Calculated properties

We ran hybrid DFT (HSE06) on LiZr<sub>2</sub>N<sub>3</sub> (#63) and found that its κ<sub>L</sub> along a at 300 K (HSE06, BTE) is 10.86 W/mK, its lattice thermal conductivity along the b axis at 300 K from the Boltzmann transport equation with HSE06 is 10.04 W/mK, its HSE06 κ<sub>ph</sub>(300 K) along the crystallographic c axis from the Peierls–Boltzmann equation is 20.99 W/mK, its Λ<sub>50</sub> at 300 K (phonon BTE, HSE06) is 72.1 nm, its Tr(κ<sub>L</sub>)/3 of the isotope-pure crystal at 300 K from the phonon Boltzmann equation with HSE06 is 14.21 W/mK and its four-phonon scattering rate normalized to the total rate for heat-carrying phonons at 300 K (BTE at the HSE06 level) is 9.4 %.
We ran hybrid DFT (HSE06) on LiMgBN<sub>2</sub> (#119) and found that its κ<sub>L</sub> along a at 300 K (HSE06, BTE) is 34.94 W/mK, its lattice thermal conductivity along the b axis at 300 K from the Boltzmann transport equation with HSE06 is 34.94 W/mK, its HSE06 κ<sub>ph</sub>(300 K) along the crystallographic c axis from the Peierls–Boltzmann equation is 28.78 W/mK, its Λ<sub>50</sub> at 300 K (phonon BTE, HSE06) is 83.7 nm, its Tr(κ<sub>L</sub>)/3 of the isotope-pure crystal at 300 K from the phonon Boltzmann equation with HSE06 is 33.83 W/mK and its four-phonon scattering rate normalized to the total rate for heat-carrying phonons at 300 K (BTE at the HSE06 level) is 11.1 %.
When tetragonal strontium nickel molybdate is calculated with hybrid DFT (HSE06) (remark: without scattering by spins), the κ<sub>L</sub> along a at 300 K (HSE06, BTE) is 2.27 W/mK, the lattice thermal conductivity along the b axis at 300 K from the Boltzmann transport equation with HSE06 is 2.27 W/mK, the HSE06 κ<sub>ph</sub>(300 K) along the crystallographic c axis from the Peierls–Boltzmann equation is 2.54 W/mK, the Tr(κ<sub>L</sub>)/3 of the isotope-pure crystal at 300 K from the phonon Boltzmann equation with HSE06 is 2.37 W/mK and the κ<sub>ph</sub> at 300 K along the most thermally conductive direction, from the BTE at the HSE06 level is 2.54 W/mK.
We ran hybrid DFT (HSE06) on SrCa<sub>3</sub>O<sub>4</sub> (#221) and found that its κ<sub>L</sub> along a at 300 K (HSE06, BTE) is 10.50 W/mK, its lattice thermal conductivity along the b axis at 300 K from the Boltzmann transport equation with HSE06 is 10.50 W/mK, its HSE06 κ<sub>ph</sub>(300 K) along the crystallographic c axis from the Peierls–Boltzmann equation is 10.50 W/mK, its Λ<sub>50</sub> at 300 K (phonon BTE, HSE06) is 57.5 nm, its Tr(κ<sub>L</sub>)/3 of the isotope-pure crystal at 300 K from the phonon Boltzmann equation with HSE06 is 10.57 W/mK and its four-phonon scattering rate normalized to the total rate for heat-carrying phonons at 300 K (BTE at the HSE06 level) is 9.5 %.